{"compound": "ZrSi2", "space_group": "I4/mmm", "observed": "ZrSi2 (Cmcm): band gap = 0 eV (metallic, no gap)", "method": "PBE+SOC", "theoretical E_gap [eV]": 0.00}
{"compound": "rhombohedral In₃Ga₂P₃As₂", "space_group": "R3m", "system": "at 4 GPa", "method": "PBEsol", "relative volume change [%]": -5.181}